formula & case & functional & remark & specific resistance [fΩ m²] & mean electron reflection probability [%] & Landauer conductance per area [×10¹⁵ S/m²] \\
\hline
Ir/S/Ir sandwich with fcc (111) leads and an S coverage of 3.5 atoms/nm² & listed bottom first, close-packed rows parallel across the junction, the two leads twinned & PBEsol+SOC + Landauer transport & the same calculation in r2SCAN missed its lab check on sharp joins of pure metals; an idealized interface & 0.535 & 49.2 & 0.9196 \\
the fcc Cu(111) / 6 atomic planes of Ta-terminated anti-CdI2-type Ta2N(0001) / fcc Cu(111) junction & listed from the bottom up, matched at 13:9:13 surface cells, strained by up to 0.8%, each crystal's close-packed rows turned from the last one's by 14° then 14°, the two leads aligned & LAK + Landauer transport & the same calculation in r2SCAN missed its lab check on sharp joins of pure metals; an idealized interface & 1.87 & 67.6 & 0.3615 \\
fcc copper (111) junction with a 7-atomic-plane hcp ruthenium (0001) liner & bottom layer first, near-coincidence cell with 13, 12 and 13 surface unit cells, strain no more than 1.8%, twist angles between neighbouring crystals' close-packed directions θ1 = 16°, θ2 = 16°, parallel lead orientations (no twin) & LAK + Landauer transport & the same calculation in r2SCAN missed its lab check on sharp joins of pure metals; an idealized interface & 1.79 & 66.6 & 0.3719 \\
the (31-44) twin boundary in hcp Re & - & PBEsol+SOC + Landauer transport & the same calculation in r2SCAN missed its lab check & 1.54 & 60.0 & 0.3898 \\